Calculated properties

K3GaS3 in P21/c, (012) surface by r2SCAN meta-GGA => E_vac − E_VBM 3.99 eV
monoclinic Zn₃TeSe₂ in Cc, (010) surface by r2SCAN+rVV10 => E_vac − E_VBM 5.74 eV
Ba2InO3Cl in P4/nmm, (001) surface by r2SCAN meta-GGA => E_vac − E_VBM 5.82 eV
tetragonal Ca₂SnN₂ in P4₂/mbc, (001) surface by r2SCAN meta-GGA => E_vac − E_VBM 3.61 eV
SrMnGe2O6 in C2/c, (110) surface by r2SCAN+U => E_vac − E_VBM 5.66 eV
Au5GeO4 in P21/c, (10-2) surface by r2SCAN meta-GGA => E_vac − E_VBM 5.89 eV
tetragonal BaLa₂Ta₂N₆ in I4/mmm, (001) surface by r2SCAN meta-GGA => E_vac − E_VBM 1.04 eV
orthorhombic PbIBr in Pnma, (101) surface by r2SCAN+rVV10 => E_vac − E_VBM 6.42 eV
tetragonal ZnInGaS₄ in I4̄, (100) surface by r2SCAN+rVV10 => E_vac − E_VBM 6.54 eV
orthorhombic CaMgO₂ in Pmmn, (010) surface by r2SCAN+rVV10 => E_vac − E_VBM 4.61 eV
hexagonal CaSn₃O₄ in P6̄2c, (101̄0) surface by r2SCAN meta-GGA => E_vac − E_VBM 5.62 eV
orthorhombic Sr₂CaPd₃O₆ in Fmmm, (111) surface by r2SCAN meta-GGA => E_vac − E_VBM 4.27 eV
orthorhombic Rb₃NbTe₂Se₂ in Pnma, (010) surface by r2SCAN+rVV10 => E_vac − E_VBM 4.25 eV
Ca3MoO6 in R-3, (21-34) surface by r2SCAN meta-GGA => E_vac − E_VBM 4.56 eV
monoclinic RbRuS₂ in C2/c, (010) surface by r2SCAN meta-GGA => E_vac − E_VBM 3.47 eV
rhombohedral Ra₂Pb(AsO₄)₂ in R3̄m, (101̄1) surface by r2SCAN meta-GGA => E_vac − E_VBM 5.13 eV